Y2N in R-3m by HSE => calculated energy band gap 0.0 eV
Na4TaNb3N8 in R-3m by HSE => calculated energy band gap 1.9 eV
tetragonal arsenic(V) oxide by GW (G0W0 from r2SCAN) => calculated energy band gap 4.6 eV
Sr2Pt3O8 in R-3m by GW (G0W0 from r2SCAN) => calculated energy band gap 2.6 eV
TlSr4Fe2O9 in Fmm2 by HSE => calculated energy band gap 0.0 eV
Y2TiZnAs2O2 in P-4m2 by HSE => calculated energy band gap 0.0 eV
RbKPuO4 in Cmcm by HSE => calculated energy band gap 2.5 eV
MnTi5S10 in P-3m1 by HSE => calculated energy band gap 0.5 eV